First-principles data

Ba2LaNi3O7 (Pmmm) by PET-OMat-S (machine-learned potential) → B_0 110 GPa
Hg2SnS3 (P-3m1) by PET-OMat-S (machine-learned potential) → B_0 60 GPa
ruthenium metal (Ru) (Fm-3m) by DFT-PBEsol → B_0 344 GPa [experimental value: Ru (hcp, P63/mmc): bulk modulus = 320.8 GPa]
PbSi2N4 (Pm) by MACE-MPA-0 (machine-learned potential) → B_0 143 GPa
B3 titanium monocarbide by DFT (LDA) → B_0 181 GPa [experimental value: TiC (rock-salt, Fm-3m): bulk modulus = 242 GPa]
InGa2AlSb4 (Pm) by PET-OMat-S (machine-learned potential) → B_0 43 GPa
HfZr2SiO8 (I-42m) by PET-OMat-S (machine-learned potential) → B_0 213 GPa
Y5InN6 (C2/m) by PET-MAD-S 1.6 (machine-learned potential) → B_0 156 GPa
AlBNAs (P-6m2) by DFT (LDA) → B_0 80 GPa
Ba2BiNbO6 (P4/mmm) by CHGNet 0.3.0 (machine-learned potential) → B_0 116 GPa
rock-salt germanium monosulfide by DFT (LDA) → B_0 76 GPa [experimental value: GeS (alpha-SnS type, Pnma): bulk modulus = 40.7 GPa]
fluorite-type nickel disilicide by DFT-PBE → B_0 145 GPa